{"formula": "Ba3Ge6O9N4", "sg": "P3, trigonal", "xc": "r²SCAN", "electron occupation of the 2p subshell per oxygen atom": 5.1, "occupied O 2p band centre relative to the VBM [eV]": -2.00, "electron occupation of the 2p subshell per nitrogen atom": 4.4, "occupied N 2p band centre relative to the VBM [eV]": -2.82}
{"formula": "Ca2Pt4ZnSb3", "sg": "P-4m2, tetragonal", "xc": "r²SCAN", "electron occupation of the 5d subshell per platinum atom": 9.2, "occupied Pt 5d band centre relative to EF [eV]": -3.67, "electron occupation of the 3d subshell per zinc atom": 10, "occupied Zn 3d band centre relative to EF [eV]": -7.50, "electron occupation of the 5s subshell per antimony atom": 1.7, "occupied Sb 5s band centre relative to EF [eV]": -10.41}
{"formula": "GeSi64", "sg": "P-43m, cubic", "xc": "r²SCAN", "electron occupation of the 4s subshell per germanium atom": 1.6, "occupied Ge 4s band centre relative to EF [eV]": -8.44, "electron occupation of the 4p subshell per germanium atom": 2.2, "occupied Ge 4p band centre relative to EF [eV]": -7.43, "electron occupation of the 3p subshell per silicon atom": 2.8, "occupied Si 3p band centre relative to EF [eV]": -4.70}
{"formula": "ScAu8Ga2", "sg": "C2/m", "xc": "r²SCAN", "electron occupation of the 4p subshell per gallium atom": 2.3, "occupied Ga 4p band centre relative to EF [eV]": -4.25}
{"formula": "ordered Ba0.2Sr0.8", "sg": "R-3m, rhombohedral", "xc": "r²SCAN", "electron occupation of the 5p subshell per barium atom": 6.0, "occupied Ba 5p band centre relative to EF [eV]": -14.61}
{"formula": "YPd3Au2", "sg": "Cmmm, orthorhombic", "xc": "r²SCAN", "electron occupation of the 4d subshell per yttrium atom": 2.0, "occupied Y 4d band centre relative to EF [eV]": -3.31, "electron occupation of the 4d subshell per palladium atom": 9.4, "occupied Pd 4d band centre relative to EF [eV]": -2.66, "electron occupation of the 5d subshell per gold atom": 9.7, "occupied Au 5d band centre relative to EF [eV]": -4.48}
{"formula": "Sc5Al3C4", "sg": "P4/mbm", "xc": "r²SCAN", "electron occupation of the 3d subshell per scandium atom": 1.7, "occupied Sc 3d band centre relative to EF [eV]": -2.58, "electron occupation of the 3p subshell per aluminum atom": 2.1, "electron occupation of the 2p subshell per carbon atom": 3.6, "occupied C 2p band centre relative to EF [eV]": -2.85}
{"formula": "Rh2WGa", "sg": "P4/mmm, tetragonal", "xc": "r²SCAN", "electron occupation of the 4p subshell per gallium atom": 2.2, "occupied Ga 4p band centre relative to EF [eV]": -4.75}